Computed values

We ran DFT (r2SCAN) on a Zn atom (bonded to 4 O; 3.83 Å from the defect) at an O vacancy (charge 0; the missing O was bonded to 1 In, 1 Ga and 2 Zn; nearest metals Zn at 1.5 Å, Ga at 2.0 Å, Zn at 2.3 Å, In at 2.9 Å and Ga at 3.3 Å) in InGaZnO$_4$ in the amorphous state (remark: not checked against measurements; a learned potential made the glass; with the core hole its sign may differ) and found that its Zn 1s XPS binding energy shift (initial-state approximation) referenced to the mean of all Zn sites in the defect-free film is 0.56 eV and its defect-induced initial-state shift in the Zn 1s binding energy of the same atom is 0.26 eV.

We ran DFT (r2SCAN) on a Zn atom (bonded to 5 O; 3.85 Å from the defect) at an O vacancy (charge +2; the missing O was bonded to 3 In and 2 Zn; nearest metals In at 2.5 Å, In at 2.5 Å, Zn at 2.5 Å, In at 2.6 Å and Zn at 2.7 Å) in a-InZnO (In:Zn = 1:5) (remark: not checked against measurements; a learned potential made the glass; without the cell's charged background, about 0.2 eV higher per unit of positive charge; with the core hole its sign may differ) and found that its Zn 1s XPS binding energy shift (initial-state approximation) referenced to the mean of all Zn sites in the defect-free film is 0.18 eV and its defect-induced initial-state shift in the Zn 1s binding energy of the same atom is 0.04 eV.

When a Zn atom (bonded to 4 O; 3.00 Å from the defect) at an O vacancy holding one H (charge +1; as H on metal; the missing O was bonded to 2 In and 2 Zn; nearest metals Zn at 1.8 Å, In at 2.2 Å, In at 2.4 Å, Zn at 2.6 Å and Zn at 3.0 Å) in amorphous In-Zn oxide (In:Zn = 1:3) is calculated with DFT (r2SCAN) (remark: not checked against measurements; a learned potential made the glass; without the cell's charged background, about 0.2 eV higher per unit of positive charge; with the core hole its sign may differ), the Zn 1s XPS binding energy shift (initial-state approximation) referenced to the mean of all Zn sites in the defect-free film is 0.23 eV and the defect-induced initial-state shift in the Zn 1s binding energy of the same atom is -0.02 eV.